First-principles data

Compound  System  Method  Lower-bound estimate of the imaginary harmonic frequency at the transition state [cm-1]
α-cristobalite SiO2(101) with 2.4 OSiMe3 and 2.4 OH per nm²  etch step (*O)Si(CH3)3 + HF(g) + HF(g) → *OH + HF(g) + SiF(CH3)3(g) (HF breaking the last Si-O back bond, with a second HF as the proton's relay), 1.63 nm² cell  r2SCAN+rVV10  189